1. ScBi2AlO6 [P21/c], Pb substituting for Bi, 1 in 8: r2SCAN+rVV10 (remark: doubtful: it includes the strain energy of another functional's geometry) ΔE<sub>sub</sub> 0.96 eV
2. AuMg<sub>2</sub>Y [F-43m], Ca dopant on an Y site (Ca<sub>Y</sub>), 1-in-8 replacement: PBEsol ΔE<sub>sub</sub> 0.56 eV